{"compound": "BaCaZnP2", "space_group": "Cmc21, No. 36", "method": "r2SCAN+rVV10", "spontaneous polarisation [μC/cm²]": 16.6, "switching barrier upper bound [meV/atom]": 32.3, "polar well depth upper bound [meV/atom]": 32.3, "ideal switching field upper bound [MV/cm]": 19.4, "non-polar reference's energy above the crystal [meV/atom]": 32.3}
{"compound": "ScAlN2", "space_group": "Pmc21, No. 26", "method": "r2SCAN", "spontaneous polarisation [μC/cm²]": 92.4, "switching barrier upper bound [meV/atom]": 17.5, "polar well depth upper bound [meV/atom]": 17.5, "ideal switching field upper bound [MV/cm]": 6.6, "non-polar reference's energy above the crystal [meV/atom]": 17.5}